Computed values

GGA-PBEsol gives LiInTe₂ (P3m1) an a-axis length of 4.504 angstrom and a cell parameter along the c axis of 7.275 angstrom.

GGA-PBEsol predicts that a (001) slab of FeMoSi₂ (around 9 Å in thickness, indices relative to the ordered structure's axes, outermost Mo exchanged for Ta) has a magnetic moment of 0.1 μB/atom.

HSE06@PBE predicts that a sheet of Bi2Sb2SeTe5 (C2/m) (3 layers) has a valence band maximum below the vacuum level of 5.0 eV.

revPBE gives YAlO3 (Pnma) (remark: doubtful: it includes the strain energy of another functional's geometry) a ΔE_f of -3.1 eV/atom. In experiments on YAlO3 (Pnma), the formation enthalpy is -1813.4 kJ/mol, or -3.7589 eV/atom (perovskite, 298 K).

GGA-PBE predicts that a neutral In vacancy (site 1 of 2) in In₂AlN₃ (P3m1) (24 atoms/cell) has a net spin magnetic moment per cell of 3 Bohr magnetons and a highest spin moment of any atom of 0.247 Bohr magnetons.

GGA-PBEsol predicts that ordered Cd₀.₂₅Zn₀.₇₅O (P3m1) has an a-axis length of 3.291 angstrom, a cell parameter along the c axis of 10.87 angstrom, a density of 6.069 g/cm³, an average nearest-neighbor distance of 1.983 angstrom and a shortest interatomic distance d_min of 1.940 angstrom.

GGA-PBE gives CuPt-ordered In₀.₅Ga₀.₅Sb (R3m) (remark: doubtful) a Voigt–Reuss–Hill shear modulus of 17.74 GPa, an aggregate Young's modulus Y (VRH) of 46.29 GPa, an elastic stiffness constant C11 of 63.33 GPa, an elastic stiffness constant C12 of 32.96 GPa, an elastic stiffness constant C13 of 21.05 GPa and an elastic stiffness constant C33 of 78.20 GPa.

PBE+D3(BJ) predicts that a 2D sheet of epsilon-InSe (P6̄m2) (3 layers thick) has an average nearest-neighbor distance of 2.662 angstrom, a z_max − z_min of the atomic positions of 21.98 angstrom and an average interlayer distance d of 8.302 angstrom.

MACE-MPA-0 (machine-learned potential) gives YScTa₂O₈ (P2) a Voigt–Reuss–Hill shear modulus of 53.11 GPa, an aggregate Young's modulus Y (VRH) of 141.9 GPa, a maximum zone-centre phonon frequency ω_max of the modelled cell of 791.0 cm^-1, a mixing energy relative to YTaO₄ and ScTaO₄ in the P2/c structure of 14.49 meV/atom, a ν (Hill average) of 0.336 and a polycrystalline longitudinal elastic wave velocity v_l of 5.608 km/s.

PET-OMAD-S+D3(BJ) (machine-learned potential) predicts that Se-site Sb (site 1 of 4) in In₆Ga₆TeS₂Se₉ (P31m) (site fraction 1/9) has an energy of substitution of 1.9 eV.

r²SCAN gives a neutral N vacancy in AlN (R3̄m) (+0.8% biaxial strain in the (111) plane, 32-atom supercell) a net spin magnetic moment per cell of 1 Bohr magnetons and a highest spin moment of any atom of 0.034 Bohr magnetons.

rVV10 predicts that a (001) slab of rocksalt HfC (Fm3̄m) (film 7.0 angstroms in thickness) has a workfunction of 4.1 eV. When HfC (Fm-3m) is measured, the work function is 3.4 eV.

rev-vdW-DF2 gives a neutral In vacancy (site 2 of 3) in In3GaSe4 (P3m1) (32-atom cell) an average outward relaxation of the first-neighbor shell around the defect of -0.401 angstrom and a max. displacement of host atoms of 1.686 angstrom.

HSE predicts that the (10-10) surface of wurtzite MgO (P63mc) (14.3 Å film) has a calculated band gap of 4.4 eV. When bulk MgO (Fm-3m) is measured, the band gap is 7.77 eV.

AM05 gives Ru-site Cu in ZrRuP (P31m) (site fraction 1/9) (remark: doubtful: it includes the strain energy of another functional's geometry) an energy of substitution of 0.9 eV.

revTPSS gives a 2D sheet of ordered GaSe₀.₇₅S₀.₂₅ (Cm) (2 layers thick) (remark: doubtful) a conduction band minimum below the vacuum level of 3.7 eV.